Calculated properties

We ran r2SCAN on chalcopyrite copper thiogallate and found that its unit-cell edge length a is 5.320 Å and its c is 10.51 Å. Measurements on CuGaS2 (I-42d) find a = 5.349, c = 10.47 Å (chalcopyrite).

When a Sn_{Si} center in orthorhombic zinc metasilicate (ZnSiO3) in Ibam (1 in 12) is calculated with PBEsol, the unit-cell edge length a is 9.386 Å, the b-axis lattice constant is 10.89 Å, the c is 5.503 Å, the average distance from the dopant site to its 4 nearest neighbors is 1.932 Å and the ΔV/V (per-atom volumes) is 0.467 %.

When rhombohedral RaMoF6 in R-3m is calculated with r2SCAN (remark: doubtful: the cells may differ in a second way, such as a distortion that only some of them made, so their differences needn't come from the stated change), the unit-cell edge length a is 7.656 Å and the c is 7.452 Å.

We ran r2SCAN on monoclinic Pd8InAl2 in C2/m and found that its unit-cell edge length a is 13.70 Å, its b-axis lattice constant is 4.078 Å, its c is 6.306 Å, its calculated density is 10.21 g/cm^3, its mean nearest-neighbor separation is 2.553 Å and its ∠(a, c) of the conventional cell is 109.5 deg.

When Al substituting for Zn (site 1 of 2) in MgZn4 in C2/m (1 in 24) is calculated with PBEsol, the unit-cell edge length a is 8.662 Å, the b-axis lattice constant is 4.052 Å, the c is 6.129 Å, the average distance from the dopant site to its 12 nearest neighbors is 2.812 Å and the ΔV/V (per-atom volumes) is 0.635 %.

When Ta substituting for Nb in NbGaF6 in P312 (1 in 6) is calculated with PBEsol, the unit-cell edge length a is 5.622 Å, the c is 5.451 Å, the average distance from the dopant site to its 6 nearest neighbors is 1.911 Å and the ΔV/V (per-atom volumes) is 0.173 %.

When BaAgGa3 in I4mm is calculated with r2SCAN, the unit-cell edge length a is 4.537 Å, the c is 11.17 Å, the calculated density is 6.560 g/cm^3, the mean nearest-neighbor separation is 2.838 Å and the shortest nearest-neighbor distance is 2.677 Å.

When triclinic CsAlTe2 in P1 is calculated with HSE06, the unit-cell edge length a is 10.61 Å, the b-axis lattice constant is 10.65 Å and the c is 14.11 Å.

We ran r2SCAN on a Hf_{Ta} center in tetragonal TiTaMoAl in P4mm (1 in 8) and found that its unit-cell edge length a is 3.283 Å, its c is 6.117 Å, its average distance from the dopant site to its 14 nearest neighbors is 2.992 Å and its ΔV/V (per-atom volumes) is 0.701 %.

When trigonal Nb5WC2N4 in P3m1 is calculated with r2SCAN, the unit-cell edge length a is 2.961 Å and the c is 17.22 Å.

We ran PBEsol on a (100) film of Ti2ZnAl3 (about 8 Å thick (on the ordered crystal's own axes)) and found that its unit-cell edge length a is 3.972 Å, its b-axis lattice constant is 12.01 Å, its mean nearest-neighbor separation is 2.709 Å and its vertical distance between the top and bottom atoms is 5.787 Å.

We ran r2SCAN on monoclinic Sn6GeSi5 in Pm and found that its unit-cell edge length a is 7.387 Å, its b-axis lattice constant is 4.253 Å and its c is 10.45 Å.